We ran DFT-PBEsol on a neutral vacant tantalum site (Va_Ta) in TaSnS2 in No. 194 (simulation box of 32 atoms) and found that its mean radial shift ⟨Δr⟩ of the defect's first neighbours (negative if inward) is -0.025 angstrom and its maximum atomic displacement in the host lattice is 0.116 angstrom.
We ran PBE+D3(BJ) on a neutral Zr vacancy in ZrTiS4 in P-3m1 (24-atom cell) and found that its mean radial shift ⟨Δr⟩ of the defect's first neighbours (negative if inward) is -0.041 angstrom and its maximum atomic displacement in the host lattice is 0.044 angstrom.
We ran DFT-PBEsol on a neutral vacant copper site (Va_Cu) (10-fold site) in KCu3S2 in No. 12 (simulation box of 36 atoms) and found that its mean radial shift ⟨Δr⟩ of the defect's first neighbours (negative if inward) is -0.070 angstrom and its maximum atomic displacement in the host lattice is 0.457 angstrom.
When a neutral vacant tantalum site (Va_Ta) in Ta6C2N in No. 149 (simulation box of 27 atoms) is calculated with DFT-PBE, the mean radial shift ⟨Δr⟩ of the defect's first neighbours (negative if inward) is -0.014 angstrom and the maximum atomic displacement in the host lattice is 0.140 angstrom.
We ran DFT-PBE on a neutral vacant silicon site (Va_Si) (site 1 of 5) in SnSi5C6 in No. 156 (simulation box of 36 atoms) and found that its mean radial shift ⟨Δr⟩ of the defect's first neighbours (negative if inward) is 0.338 angstrom and its maximum atomic displacement in the host lattice is 0.388 angstrom.
We ran DFT-PBEsol on a neutral vacant palladium site (Va_Pd) (8-fold site) in NaYPd10 in No. 191 (simulation box of 36 atoms) and found that its mean radial shift ⟨Δr⟩ of the defect's first neighbours (negative if inward) is -0.099 angstrom and its maximum atomic displacement in the host lattice is 0.176 angstrom.
When a neutral vacant aluminum site (Va_Al) (next to 8 Al and 4 Ti) in Ti4Nb3Al9 in No. 123 (simulation box of 32 atoms) is calculated with DFT-PBEsol, the mean radial shift ⟨Δr⟩ of the defect's first neighbours (negative if inward) is -0.004 angstrom and the maximum atomic displacement in the host lattice is 0.060 angstrom.
We ran rev-vdW-DF2 on a neutral vacant tellurium site (Va_Te) (site 3 of 6) in Mo4SSeTe6 in No. 156 (simulation box of 36 atoms) and found that its mean radial shift ⟨Δr⟩ of the defect's first neighbours (negative if inward) is 0.047 angstrom and its maximum atomic displacement in the host lattice is 0.137 angstrom.
We ran DFT (r2SCAN) on a neutral Hf vacancy in HfTi2N3 in I4/mmm (30-atom cell) and found that its mean radial shift ⟨Δr⟩ of the defect's first neighbours (negative if inward) is 0.093 angstrom and its maximum atomic displacement in the host lattice is 0.139 angstrom.
When a neutral In-on-Al antisite (site 2 of 3) in InAl3O6 in Cm (30-atom cell) is calculated with DFT-PBEsol, the mean radial shift ⟨Δr⟩ of the defect's first neighbours (negative if inward) is 0.198 angstrom and the maximum atomic displacement in the host lattice is 0.327 angstrom.
When a neutral Pb vacancy in Pb2SSe in R-3m (28-atom cell) is calculated with DFT-PBEsol, the mean radial shift ⟨Δr⟩ of the defect's first neighbours (negative if inward) is 0.119 angstrom and the maximum atomic displacement in the host lattice is 0.178 angstrom.
We ran DFT (r2SCAN) on a neutral vacant silicon site (Va_Si) (site 3 of 4) in GeSi4C in No. 156 (simulation box of 24 atoms) and found that its mean radial shift ⟨Δr⟩ of the defect's first neighbours (negative if inward) is 0.273 angstrom and its maximum atomic displacement in the host lattice is 0.470 angstrom.
We ran DFT-PBE on a neutral vacant phosphorus site (Va_P) in ordered Al0.75Ga0.25P in No. 215 (simulation box of 32 atoms) and found that its mean radial shift ⟨Δr⟩ of the defect's first neighbours (negative if inward) is -0.174 angstrom and its maximum atomic displacement in the host lattice is 0.222 angstrom.
When a neutral Si-on-Ge antisite in GeSi2N4 in P21/m (28-atom cell) is calculated with DFT-PBEsol, the mean radial shift ⟨Δr⟩ of the defect's first neighbours (negative if inward) is -0.078 angstrom and the maximum atomic displacement in the host lattice is 0.084 angstrom.
When a neutral vacant hafnium site (Va_Hf) in HfNbCN in No. 160 (simulation box of 28 atoms) is calculated with DFT-PBE, the mean radial shift ⟨Δr⟩ of the defect's first neighbours (negative if inward) is 0.069 angstrom and the maximum atomic displacement in the host lattice is 0.166 angstrom.
When a neutral vacant nitrogen site (Va_N) (next to 6 Zr) in HfZr2N3 in No. 164 (simulation box of 24 atoms) is calculated with DFT-PBE, the mean radial shift ⟨Δr⟩ of the defect's first neighbours (negative if inward) is 0.044 angstrom and the maximum atomic displacement in the host lattice is 0.044 angstrom.
When neutral Ru on the Cl site (site 1 of 2) in ordered RuCl₁.₅Br₁.₅ in No. 38 (32-atom supercell) is calculated with rev-vdW-DF2, the mean radial shift ⟨Δr⟩ of the defect's first neighbours (negative if inward) is -0.368 angstrom and the maximum atomic displacement in the host lattice is 0.789 angstrom.
When a neutral vacant tin site (Va_Sn) in SnReS4 in No. 187 (simulation box of 24 atoms) is calculated with PBE+D3(BJ), the mean radial shift ⟨Δr⟩ of the defect's first neighbours (negative if inward) is -0.059 angstrom and the maximum atomic displacement in the host lattice is 0.086 angstrom.
When a neutral vacant silver site (Va_Ag) in AgNO2 in No. 44 (simulation box of 32 atoms) is calculated with r2SCAN+D3(BJ), the mean radial shift ⟨Δr⟩ of the defect's first neighbours (negative if inward) is 0.054 angstrom and the maximum atomic displacement in the host lattice is 0.240 angstrom.
We ran DFT-PBEsol on a neutral vacant arsenic site (Va_As) in rock salt LaAs (simulation box of 54 atoms) and found that its mean radial shift ⟨Δr⟩ of the defect's first neighbours (negative if inward) is 0.108 angstrom and its maximum atomic displacement in the host lattice is 0.108 angstrom.
We ran DFT-PBEsol on a neutral vacant antimony site (Va_Sb) in In3PAsSb in No. 156 (simulation box of 24 atoms) and found that its mean radial shift ⟨Δr⟩ of the defect's first neighbours (negative if inward) is -0.250 angstrom and its maximum atomic displacement in the host lattice is 0.479 angstrom.
When a neutral vacant iridium site (Va_Ir) in IrO2 in No. 136 (simulation box of 24 atoms) is calculated with DFT-PBEsol, the mean radial shift ⟨Δr⟩ of the defect's first neighbours (negative if inward) is 0.097 angstrom and the maximum atomic displacement in the host lattice is 0.134 angstrom.
When a neutral germanium-on-silicon antisite (Ge_Si) (site 4 of 4) in Ge2Si in No. 156 (simulation box of 48 atoms) is calculated with DFT-PBEsol, the mean radial shift ⟨Δr⟩ of the defect's first neighbours (negative if inward) is 0.035 angstrom and the maximum atomic displacement in the host lattice is 0.045 angstrom.
When a neutral indium-on-silicon antisite (In_Si) in In2SiS in No. 160 (simulation box of 28 atoms) is calculated with DFT (LDA), the mean radial shift ⟨Δr⟩ of the defect's first neighbours (negative if inward) is 0.147 angstrom and the maximum atomic displacement in the host lattice is 0.198 angstrom.
We ran DFT (r2SCAN) on a neutral niobium-on-titanium antisite (Nb_Ti) in TiNbCuAl5 in No. 123 (simulation box of 32 atoms) and found that its mean radial shift ⟨Δr⟩ of the defect's first neighbours (negative if inward) is 0.007 angstrom and its maximum atomic displacement in the host lattice is 0.043 angstrom.
We ran DFT-PBE on a neutral antimony-on-aluminum antisite (Sb_Al) (site 3 of 3) in ordered Ga0.25Al0.75Sb in No. 1 (simulation box of 32 atoms) and found that its mean radial shift ⟨Δr⟩ of the defect's first neighbours (negative if inward) is 0.260 angstrom and its maximum atomic displacement in the host lattice is 0.283 angstrom.
When a neutral antimony-on-indium antisite (Sb_In) (site 4 of 4) in In4Al2As3Sb3 in No. 1 (simulation box of 24 atoms) is calculated with DFT-PBEsol, the mean radial shift ⟨Δr⟩ of the defect's first neighbours (negative if inward) is 0.149 angstrom and the maximum atomic displacement in the host lattice is 0.952 angstrom.
When a neutral Si-on-Ge antisite in Sn2GeSiO8 in P2/m (48-atom cell) is calculated with DFT-PBEsol, the mean radial shift ⟨Δr⟩ of the defect's first neighbours (negative if inward) is -0.081 angstrom and the maximum atomic displacement in the host lattice is 0.090 angstrom.
When a neutral Al vacancy (site 3 of 4) in In2Al4NP5 in P1 (24-atom cell) is calculated with DFT (r2SCAN), the mean radial shift ⟨Δr⟩ of the defect's first neighbours (negative if inward) is -0.633 angstrom and the maximum atomic displacement in the host lattice is 2.079 angstrom.
When a neutral vacant scandium site (Va_Sc) in ScAl3O6 in No. 146 (simulation box of 40 atoms) is calculated with DFT-PBEsol, the mean radial shift ⟨Δr⟩ of the defect's first neighbours (negative if inward) is 0.118 angstrom and the maximum atomic displacement in the host lattice is 0.237 angstrom.
When a neutral vacant oxygen site (Va_O) (next to 2 Ru) in K2RuMoO6 in No. 123 (simulation box of 30 atoms) is calculated with DFT-PBE, the mean radial shift ⟨Δr⟩ of the defect's first neighbours (negative if inward) is 0.132 angstrom and the maximum atomic displacement in the host lattice is 0.245 angstrom.
We ran DFT (r2SCAN) on a neutral palladium-on-tin antisite (Pd_Sn) in half-Heusler HfPdSn (simulation box of 24 atoms) and found that its mean radial shift ⟨Δr⟩ of the defect's first neighbours (negative if inward) is 0.055 angstrom and its maximum atomic displacement in the host lattice is 0.055 angstrom.